{"compound": "baddeleyite-type HfO2", "system": "substitutional Mo on the Hf site (MoHf), μ_tot(q = 0) = 2 μB, μ_tot(q = -1) = 3 μB", "method": "DD-r2SCAN", "remark": "the host also self-traps holes; from an extrapolated curve; such barriers missed their lab check, and real ones can be far lower", "classical capture barrier from the configuration-coordinate curves (hole capture at charge -1) [eV]": 2.21}
{"compound": "β-N4Si3", "space_group": "P63/m, no. 176", "system": "Si-on-N antisite defect (SiN), 3-coordinate N site, mean N–Si bond length 1.73 Å, spin-only moments 1 μB (charge 0) and 0 μB (charge -1), charge -1 in a higher-lying local minimum", "method": "HSE06", "remark": "one charge is never the lowest (negative U); such barriers missed their lab check, and real ones can be far lower", "classical capture barrier from the configuration-coordinate curves (electron capture at charge 0) [eV]": 0.28, "Marcus capture barrier (electron capture at charge 0) [eV]": 0.28}